First-principles data

1. cubic ordered Ga₀.₇₅Al₀.₂₅P (P-43m), Nb atom occupying a Ga lattice site, an ordered alloy: DD-RSH-CAM distance between Nb and its nearest neighbor P in the +2 charge state 2.39 Å, Δr(Nb) from the lattice site, q = +2 0.03 Å, distance between Nb and its nearest neighbor P in the +1 charge state 2.42 Å, Δr(Nb) from the lattice site, q = +1 0.02 Å, distance between Nb and its nearest neighbor P in the 0 charge state 2.43 Å, Δr(Nb) from the lattice site, q = 0 0.01 Å